{"formula": "3C-silicon carbide", "case": "manganese interstitial, q = +1, defect density 1×10²⁰ cm⁻³, without phonon-carrier scattering", "xc": "HSE06 (partly with r2SCAN force constants) + T-matrix and Boltzmann transport", "remark": "the same calculation in r2SCAN missed its lab check on dopants that give free carriers; the defect's scattering is probably a little low; may not be converged in the phonon mesh", "lattice thermal conductivity at 300 K (free paths limited by boundaries to 20 nm) [W/(m K)]": 30.4, "lattice thermal conductivity at 300 K (free paths limited by boundaries to 100 nm) [W/(m K)]": 69.9, "lattice thermal conductivity at 300 K (free paths limited by boundaries to 1000 nm) [W/(m K)]": 133}